crystal & symmetry & system & method & remark & result \\
\hline
MnPdCu$_4$ & F$\bar{4}$3m & - & DFT-r2SCAN & - & unit cell dimension a 6.756 Å \\
In3Ga2Al3As8 & Cm & - & DFT-r2SCAN & - & unit cell dimension a 13.70 Å; lattice constant b 4.127 Å; cell parameter along the c axis 14.29 Å \\
Tl$_2$ReCl$_6$ & Fm$\bar{3}$m & lead atom occupying a thallium lattice site ($\mathrm{Pb_{Tl}}$), site fraction 1/8 & DFT-r2SCAN & not the ground state & unit cell dimension a 9.819 Å \\
Mn2Cr3AlSe8 & R-3m & As substituting for Se (next to 3 Cr and 1 Mn), 1 in 16 & DFT-r2SCAN & - & unit cell dimension a 7.525 Å; cell parameter along the c axis 18.47 Å; average of the 4 shortest interatomic distances from the doping site 2.522 Å; change in cell volume per atom -0.546 % \\
BiGaSnTe & R3m & - & r2SCAN+D3(BJ) & - & unit cell dimension a 4.296 Å; cell parameter along the c axis 25.56 Å; ρ$_{calc}$ 6.401 g/cm³; average nearest-neighbour interatomic distance 2.705 Å; mean interlayer d-spacing 8.520 Å \\
Ag2CdSnS4 & I-42m & Bi substituting for Sn, 1 in 4 & DFT-r2SCAN & - & unit cell dimension a 5.770 Å; cell parameter along the c axis 11.97 Å; average of the 4 shortest interatomic distances from the doping site 2.610 Å; change in cell volume per atom 1.305 % \\
Mg2AuGa2 & C2/m & Hg substituting for Au, 1 in 6 & DFT-r2SCAN & - & unit cell dimension a 9.929 Å; lattice constant b 3.624 Å; cell parameter along the c axis 11.18 Å; average of the 9 shortest interatomic distances from the doping site 2.867 Å; change in cell volume per atom 1.037 % \\
In3Ga5P7As & Pmm2 & Pb substituting for Ga (site 4 of 5), 1 in 10 & DFT-r2SCAN & - & unit cell dimension a 4.018 Å; lattice constant b 4.026 Å; cell parameter along the c axis 22.93 Å; average of the 4 shortest interatomic distances from the doping site 2.713 Å; change in cell volume per atom 2.895 % \\
TiCu$_2$Sb & P4/mmm & arsenic atom occupying an antimony lattice site ($\mathrm{As_{Sb}}$), site fraction 1/8 & DFT-r2SCAN & - & unit cell dimension a 3.877 Å; cell parameter along the c axis 4.023 Å; average of the 12 shortest interatomic distances from the doping site 2.739 Å; change in cell volume per atom -1.253 % \\
Bi3Se4 & R-3m & P substituting for Se (6-fold site), 1 in 16 & r2SCAN+D3(BJ) & - & unit cell dimension a 4.265 Å; cell parameter along the c axis 38.43 Å; average of the 6 shortest interatomic distances from the doping site 2.963 Å; change in cell volume per atom -1.127 % \\
ScIrGa & Pnma & Ge substituting for Ga, 1 in 8 & DFT-r2SCAN & - & unit cell dimension a 6.378 Å; lattice constant b 4.273 Å; cell parameter along the c axis 7.458 Å; average of the 4 shortest interatomic distances from the doping site 2.514 Å; change in cell volume per atom -0.110 % \\
Cs2Cu2ZrTe4 & C222 & Sc substituting for Zr, 1 in 4 & DFT-r2SCAN & - & unit cell dimension a 6.319 Å; lattice constant b 15.37 Å; cell parameter along the c axis 6.325 Å; average of the 4 shortest interatomic distances from the doping site 2.748 Å; change in cell volume per atom -0.171 % \\
Zr$_4$AuGe & P4/mcc & - & DFT-r2SCAN & - & unit cell dimension a 6.704 Å; cell parameter along the c axis 5.514 Å \\
dihafnium sulfide (Hf$_2$S) & P6$_3$/mmc & palladium atom occupying a hafnium lattice site ($\mathrm{Pd_{Hf}}$), site fraction 1/16 & DFT-r2SCAN & - & unit cell dimension a 3.371 Å; cell parameter along the c axis 11.77 Å; average of the 3 shortest interatomic distances from the doping site 2.724 Å; change in cell volume per atom -0.388 % \\
La$_4$Al$_3$O$_{10}$ & I4/mmm & - & DFT-r2SCAN & - & unit cell dimension a 3.778 Å; cell parameter along the c axis 27.77 Å \\
2H-gallium(II) sulfide & - & iron atom occupying a gallium lattice site ($\mathrm{Fe_{Ga}}$), site fraction 1/16 & r2SCAN+rVV10 & - & unit cell dimension a 3.589 Å; cell parameter along the c axis 15.41 Å; average of the 4 shortest interatomic distances from the doping site 2.337 Å; change in cell volume per atom -0.156 % \\